r2SCAN+rVV10 run on ZnMnTe2 in #115 finished: rms displacement at 298 K (Zn, c) = 0.147 Å, rms displacement at 298 K (Zn, perpendicular to c) = 0.134 Å, rms displacement at 298 K (Mn, c) = 0.130 Å, rms displacement at 298 K (Mn, perpendicular to c) = 0.140 Å, rms displacement at 298 K (Te, c) = 0.128 Å, rms displacement at 298 K (Te, perpendicular to c) = 0.121 Å
r2SCAN meta-GGA run on Sc5CoAu2 in #55 finished: quadrupole coupling size (Au) = 384 MHz, highest NQR line (Au) = 196 MHz
r2SCAN+SOC run on Zr2Fe2Al in #65 finished: orbital moments (spins along c, Zr) = -0.012 μB, orbital moments (spins along c, Fe) = 0.049 μB, orbital moments (spins along c, Al) = -0.002 μB, orbital moments (spins along a, Zr) = -0.013 μB, orbital moments (spins along a, Fe) = 0.046 μB, orbital moments (spins along a, Al) = -0.002 μB
r2SCAN meta-GGA run on CaIrZnAl in #12 finished: field gradient Vzz (Ir) = -4.76 ×10²¹ V/m², field gradient's asymmetry (Ir) = 0.03
r2SCAN meta-GGA run on Fe3CoPd12 in #123 finished: field gradient Vzz (Co) = -4.61 ×10²¹ V/m², field gradient's asymmetry (Co) = 0.00, quadrupole coupling size (Co) = 46.8 MHz, highest NQR line (Co) = 10.0 MHz
r2SCAN with HSE06 band edges run on Ba2Ca(BO3)2 in #12, substitutional potassium on the barium site (K_Ba), in the growth limit that most favours this defect (remark: further charges may be stable) finished: formation energy with Fermi level in mid gap = -0.72 eV
r2SCAN meta-GGA run on La4Pd in #87 finished: quadrupole coupling size (Pd) = 56.8 MHz, highest NQR line (Pd) = 17.0 MHz
r2SCAN meta-GGA run on Ba8Au2Ga in Cm finished: field gradient Vzz (Au) = -16.6 ×10²¹ V/m², field gradient's asymmetry (Au) = 0.47, quadrupole coupling size (Au) = 220 MHz, highest NQR line (Au) = 114 MHz, field gradient Vzz (Ga) = 2.65 ×10²¹ V/m², field gradient's asymmetry (Ga) = 0.47